Calculated properties

Calculations on Au<sub>4</sub>BaSi<sub>2</sub> (Cmmm) with r2SCAN yield a V<sub>zz</sub>(Ba) of -2.84 ×10²¹ V/m², a quadrupole asymmetry parameter for barium of 0.64, a size of the Ba NMR quadrupolar coupling C<sub>Q</sub> of 16.2 MHz, a highest pure quadrupole resonance frequency of barium of 8.64 MHz, a V<sub>zz</sub>(Si) of 2.60 ×10²¹ V/m² and a quadrupole asymmetry parameter for silicon of 0.12.
Calculations on Au<sub>2</sub>Ag<sub>2</sub>Ca<sub>5</sub> (Cmce) with r2SCAN yield a mean Bader charge on calcium atoms of 1.35 e, a mean Bader charge on silver atoms of -1.62 e and a mean Bader charge on gold atoms of -1.75 e.
With r2SCAN+rVV10, we obtain for PuCsCl<sub>14</sub> (C2) a formation energy per atom of -1.00 eV atom⁻¹.
Calculations on ScRbHBP<sub>2</sub>O<sub>9</sub> (P-1) with r2SCAN shifted to the HSE06 gap yield an absorption threshold for vertical transitions at α = 1 μm⁻¹ of 7.21 eV, a theoretical blueshift of the absorption onset from the bandgap of 0.14 eV, an absorption threshold for vertical transitions at α = 10 μm⁻¹ of 7.32 eV, a coefficient of direct absorption for 589 nm light of 0.00 per μm and a limiting efficiency of a 0.5-micrometre-thick solar cell based on the direct absorption spectrum of 0.0 %.
With r2SCAN+rVV10 shifted to the HSE06 gap, we obtain for CaLiI<sub>3</sub> (P2<sub>1</sub>/m) a refractive index n (λ → ∞) of 1.88, an electronic dielectric constant of 3.55, a refractive index n (λ = 589 nm) of 1.93, a static electronic birefringence of 0.017, a birefringence at 589 nm of 0.020 and an Abbe value of 26.
With r2SCAN, we obtain for YPmLi<sub>2</sub>S<sub>4</sub> (P2/m) an energy offset between the first and second valence bands of 0.11 eV.
With r2SCAN+rVV10, we obtain for Cs3NbCl7 (P4/mbm) an E<sub>VBM</sub> − E<sub>VBM</sub>(opposite spin) of 1.77 eV and an E<sub>CBM</sub>(opposite spin) − E<sub>CBM</sub> of 0.45 eV.
Calculations on LaNiPdAl (R3m) with r2SCAN yield a free-carrier plasma energy without interband screening of 4.94 eV, a smallest principal Drude plasma energy ħω_p of 3.68 eV, a ħω of the lowest plasmon of 11.96 eV, a negative of the ratio of the real to the imaginary part of the permittivity at 633 nm of 0.25, a percentage of solar radiation absorbed by an opaque slab of 38 % and a visible light transmittance of a 10 nm film of 29 %.
Calculations on Bi<sub>4</sub>Au<sub>3</sub>AgSr<sub>2</sub> (P-4m2) with r2SCAN+rVV10 yield an average volume per atom of 27.6 A^3/atom.
Calculations on AmS (Fm-3m) with r2SCAN yield a saturation magnetisation μ_0M_s of 1.67 T and a spin polarization at the Fermi level of 62 %.
With r2SCAN, we obtain for AlMnY (Pnma) a shortest Mn–Al distance of 2.65 Å and a shortest Y–Mn distance of 3.12 Å.
With r2SCAN, we obtain for ScY<sub>2</sub> (Cm) (remark: metallic, and in good metals electrons carry most of the heat) a bulk-to-shear modulus ratio of 1.53, a longitudinal speed of sound of 4.55 km/s, a v<sub>t</sub> of 2.69 km/s, an average sound velocity of 2.98 km/s, a T<sub>Debye</sub> of 283 K and a minimum lattice thermal conductivity of 0.56 W/m-K.
With r2SCAN, we obtain for Pt<sub>2</sub>TaSc (Amm2) a reflectivity (450 nm) of 47 %, a reflectivity (550 nm) of 53 %, a reflectivity (633 nm) of 54 % and a reflectivity (650 nm) of 54 %.
With r2SCAN, we obtain for SnGa<sub>3</sub>Pd<sub>4</sub>Ca<sub>2</sub> (P-4m2) a formation energy per atom of -0.74 eV atom⁻¹.
Calculations on Al<sub>2</sub>Ir<sub>2</sub>FeTi<sub>2</sub>Mg (P-4m2) with r2SCAN yield an average volume per atom of 14.4 A^3/atom.
With r2SCAN+rVV10, we obtain for ThLiKS<sub>3</sub> (Cmcm) a mean Bader charge on potassium atoms of 0.84 e, a mean Bader charge on lithium atoms of 0.87 e, a mean Bader charge on thorium atoms of 2.36 e and a mean Bader charge on sulfur atoms of -1.35 e.